Calculated properties

Task: estimate the ωB97M-V//ωB97X-D3(BJ) result for the gas-phase dissociation SnMe3 → SnMe2 + CH3 (remark: not checked against measurements).
Answer: 0 K bond dissociation energy 1.67 eV

Task: estimate the HSE06 on r2SCAN geometries result for an O atom (bonded to 3 Ga; 3.22 Å from the defect) at an O vacancy (charge 0; the missing O was bonded to 4 Ga; nearest metals Ga at 1.3 Å, Ga at 1.6 Å, Ga at 2.3 Å, Ga at 2.3 Å and Ga at 3.4 Å) in amorphous indium-gallium oxide (1:5 In:Ga) (remark: such values missed their lab check; a learned potential made the glass).
Answer: ¹⁷O C_Q 6.09 MHz